Calculated properties

Formula & Space group & System & Theory & Remark & Result \\
\hline
orthorhombic cobalt vanadium oxide CoVO4 & #65 & +1% biaxial strain in the (100) plane & DFT-PBE & - & average volume per atom 9.5 Å3/atom \\
wolframite-type ScNbO4 & P2/c & - & DFT-r2SCAN & - & average volume per atom 11.6 Å3/atom \\
nickel bromide NiBr2 & - & 2D form & DFT-PBE & - & E_vac − E_CBM 5.17 eV \\
InAlP2 & P-4m2 & -2% uniaxial strain along [001] & MACE-MPA-0 (machine-learned potential) & without LO-TO splitting & highest optical phonon frequency at Γ 396 cm⁻¹ \\